TASK run on interstitial carbon near the 4H-SiC(1-100)/SiO2 interface, 1.1 Å into the amorphous SiO2 from interface 1, bonded to 1 C + 1 O at charge +2, bonded to 1 O + 2 Si at charge -2 (remark: one site in one model; shallow levels aren't counted; includes a wider rearrangement of the stack; the defect moves or rebonds away from this site) finished: stable charge state at the VBM of 4H-SiC = 2 e, q at E_F = E_CBM (4H-SiC) = -1 e